Simulation summary

Task: estimate the revTPSS result for ordered NbReSe<sub>3.5</sub>Te<sub>0.5</sub> (#6).
Answer: density of states within about 0.4 eV of the Fermi level 0.517 states/eV per atom

Q: What does PBE give for HfZr2TiSi4 (Pm) (-1% uniaxial strain along [001])?
A: The density of states within about 0.4 eV of the Fermi level is 0.351 states/eV per atom, the energy relative to the unstrained cell is 1.424 meV/atom and the uniaxial stress, positive in tension is -2.706 GPa.

Q: What does PBE give for MgZn2-type CaCd<sub>2</sub>?
A: The density of states within about 0.4 eV of the Fermi level is 0.512 states/eV per atom.

Task: estimate the LAK result for NbCoAl10 (R-3).
Answer: density of states within about 0.4 eV of the Fermi level 0.316 states/eV per atom

Task: estimate the PBE result for ordered Hf<sub>0.25</sub>Zr<sub>0.25</sub>Ti<sub>0.5</sub>Si<sub>2</sub> (#38) (under biaxial strain of -1% in the (001) plane).
Answer: density of states within about 0.4 eV of the Fermi level 0.265 states/eV per atom

Task: estimate the BLYP result for Mo<sub>3</sub>NbS<sub>7</sub>Se (#156) (remark: doubtful).
Answer: density of states within about 0.4 eV of the Fermi level 0.193 states/eV per atom

Task: estimate the PBE result for Hf3Zr3RuN7 (I4mm).
Answer: density of states within about 0.4 eV of the Fermi level 0.357 states/eV per atom

Q: What does PBEsol give for ordered W<sub>0.75</sub>Mo<sub>0.25</sub>Si<sub>2</sub> (#71)?
A: The density of states within about 0.4 eV of the Fermi level is 0.123 states/eV per atom.

Q: What does PBE give for HfTa2NbO8 (No. 44) (biaxial ε_∥ = +1.6%, (100) plane)?
A: The density of states within about 0.4 eV of the Fermi level is 0.384 states/eV per atom, the energy relative to the unstrained cell is 9.304 meV/atom and the mean in-plane stress, positive in tension is 7.557 GPa.

Q: What does PBEsol give for N<sub>6</sub>Nb<sub>5</sub>Ti (#155)?
A: The density of states within about 0.4 eV of the Fermi level is 0.296 states/eV per atom.

Q: What does vdW-DF-cx give for Hf<sub>5</sub>N<sub>7</sub>Zr<sub>2</sub> (#12) (at p = 6 GPa)?
A: The density of states within about 0.4 eV of the Fermi level is 0.290 states/eV per atom.

Task: estimate the r2SCAN result for HfZrNb2O8 (P-4m2) (remark: doubtful).
Answer: density of states within about 0.4 eV of the Fermi level 0.508 states/eV per atom

Task: estimate the PW91 result for NiPt<sub>3</sub>Si<sub>4</sub> (#36) (under biaxial strain of -3% in the (001) plane).
Answer: density of states within about 0.4 eV of the Fermi level 0.267 states/eV per atom

Q: What does PBEsol give for Ge<sub>7</sub>Ni<sub>7</sub>PtSi (#8) (under biaxial strain of +0.8% in the (001) plane)?
A: The density of states within about 0.4 eV of the Fermi level is 0.316 states/eV per atom, the energy relative to the unstrained cell is 1.134 meV/atom and the mean in-plane stress, positive in tension is 1.479 GPa.

Q: What does PBE give for Ge<sub>2</sub>LaMn<sub>2</sub> (#139) (spin polarisation off)?
A: The density of states within about 0.4 eV of the Fermi level is 1.417 states/eV per atom.

Q: What does PBE give for MgFeO2 (Pmmm) (+1% biaxial strain in the (001) plane, other dimensions held) (remark: doubtful)?
A: The density of states within about 0.4 eV of the Fermi level is 0.644 states/eV per atom.

Q: What does r2SCAN give for Ga<sub>3</sub>GeS<sub>7</sub>Sb (#156)?
A: The density of states within about 0.4 eV of the Fermi level is 0.083 states/eV per atom.

Q: What does BLYP give for chromium(III) nitride (#139) (remark: doubtful)?
A: The density of states within about 0.4 eV of the Fermi level is 0.425 states/eV per atom.

Task: estimate the LDA result for BiScPI (P3m1).
Answer: density of states within about 0.4 eV of the Fermi level 0.572 states/eV per atom

Task: estimate the PBEsol result for Ge<sub>3</sub>I<sub>4</sub>P<sub>4</sub>Zn<sub>3</sub> (#44).
Answer: density of states within about 0.4 eV of the Fermi level 0.322 states/eV per atom

Task: estimate the SCAN result for GePbSiSn (#25) (under biaxial strain of -1.5% in the (001) plane).
Answer: density of states within about 0.4 eV of the Fermi level 0.080 states/eV per atom

Q: What does r2SCAN give for Co<sub>6</sub>MgP<sub>4</sub> (#187) (+2% axial strain along [0001] at fixed cross-section)?
A: The density of states within about 0.4 eV of the Fermi level is 0.560 states/eV per atom, the energy relative to the unstrained cell is 4.365 meV/atom and the uniaxial stress, positive in tension is 6.330 GPa.

Task: estimate the PBEsol result for YBa2Cu3O7 (Pmmm) (+0.75% shear strain between [010] and [100]).
Answer: density of states within about 0.4 eV of the Fermi level 0.313 states/eV per atom, energy relative to the unstrained cell 0.213 meV/atom and shear stress 0.675 GPa

Q: What does PBEsol give for lithium vanadium disulfide (#12)?
A: The density of states within about 0.4 eV of the Fermi level is 0.554 states/eV per atom and the largest spin moment on one atom is 1.019 μB.

Task: estimate the r2SCAN result for ordered W<sub>0.25</sub>Mo<sub>0.75</sub>C (#194) (under biaxial strain of -2.4% in the (0001) plane).
Answer: density of states within about 0.4 eV of the Fermi level 0.295 states/eV per atom, energy relative to the unstrained cell 27.03 meV/atom and mean in-plane stress, positive in tension -18.08 GPa

Q: What does PBE give for CNNbW (#25)?
A: The density of states within about 0.4 eV of the Fermi level is 0.127 states/eV per atom.

Task: estimate the rev-vdW-DF2 result for ordered TiW<sub>0.5</sub>Mo<sub>0.5</sub>Te<sub>4</sub> (#187) (+1.6% axial strain along [1-100] at fixed cross-section).
Answer: density of states within about 0.4 eV of the Fermi level 0.409 states/eV per atom, energy relative to the unstrained cell 1.825 meV/atom and uniaxial stress, positive in tension 1.529 GPa

Task: estimate the LDA result for O<sub>4</sub>TiV (#14) (remark: doubtful).
Answer: density of states within about 0.4 eV of the Fermi level 0.458 states/eV per atom and spin polarisation near the Fermi level 58.39 %

Q: What does PBE give for O<sub>4</sub>PbRu (#65)?
A: The density of states within about 0.4 eV of the Fermi level is 0.381 states/eV per atom and the largest spin moment on one atom is 1.045 μB.

Task: estimate the PBE result for N<sub>2</sub>NbTi (#12) ((001) biaxial strain, ε<sub>∥</sub> = -3%, ε<sub>⊥</sub> = 0).
Answer: density of states within about 0.4 eV of the Fermi level 0.396 states/eV per atom

Q: What does r2SCAN give for WMoC (Pnc2) (+3% uniaxial strain along [100], other dimensions held)?
A: The density of states within about 0.4 eV of the Fermi level is 0.516 states/eV per atom, the energy relative to the unstrained cell is 17.51 meV/atom and the uniaxial stress, positive in tension is 14.75 GPa.

Task: estimate the PBEsol result for C<sub>7</sub>Ge<sub>5</sub> (#8) (under biaxial strain of -1.5% in the (010) plane).
Answer: density of states within about 0.4 eV of the Fermi level 0.160 states/eV per atom, energy relative to the unstrained cell 2.516 meV/atom and mean in-plane stress, positive in tension -2.173 GPa